Simulation summary

* clean, distorted cubic TaN(100) surface, surface Ta atom (bonded to 3 N, and to N of the adsorbate; level with the adsorbate-free surface's top heavy atom) beside reacted NF3 (split into N (on Ta) and 3 × F (on Ta)), θ = 0.65 nm⁻²: RPBE ΔSCF on r2SCAN+rVV10 geometries (remark: its lab check passed, but had no case like this; the thin slab distorts; the surface is metastable, as it has a lower form; the slab is probably too thin, so it may be 0.4 eV off; other products may be lower) XPS chemical shift of Ta 4f7/2 from the substrate component -0.44 eV
* amorphous SiO2 with 4.1 OH per nm², Ta atom (in a molecule with no bond to the surface; bonded to 5 N) of intact adsorbed Ta(NMe2)5, coverage 0.69 per nm²: PBEsol ΔSCF on r2SCAN+rVV10 geometries (remark: not checked against measurements; one small patch, and a learned potential made the glass; the surface is metastable, as it has a lower form; at best metastable, as a reacted form is lower; less sure for a transition metal in a compound) core-level Ta 4f7/2 binding-energy shift (relative to Ta bonded to 5 N in gaseous Ta(NMe2)5) 0.04 eV